Calculated properties

PBEsol+DMFT at 600 K with no U on the anions run on FeAsO4 (Imma, no. 74) finished: threshold energy hν for an absorption coefficient of 5 per μm (insulator, DMFT) = 3.7 eV, absorption coefficient at a wavelength of 633 nm from dynamical mean-field theory = 0.0 per μm, reflectance at a wavelength of 633 nm from dynamical mean-field theory = 9 %, paramagnetic band gap in the DMFT optical calculation = 2.7 eV, α_sol (200 nm film, DMFT) = 2 %